First-principles data

V_O + 2 F near the amorphous SiO₂/amorphous InGaZnO₄ interface, model 2, 1.3 Å into the amorphous InGaZnO4 from interface 2 by DFT (r2SCAN) (remark: one site in one model; a lower structure may be missing; not checked against measurements) → binding energy (positive if bound) relative to 2 separate atoms of interstitial F 7.0 Å into the amorphous InGaZnO4 (Fermi level at the VBM of amorphous InGaZnO4) 1.46 eV, binding energy (positive if bound) relative to 2 separate atoms of interstitial F 7.0 Å into the amorphous InGaZnO4 (Fermi level at mid-gap of amorphous InGaZnO4) 2.54 eV, binding energy (positive if bound) relative to 2 separate atoms of interstitial F 7.0 Å into the amorphous InGaZnO4 (Fermi level at the CBM of amorphous InGaZnO4) 2.54 eV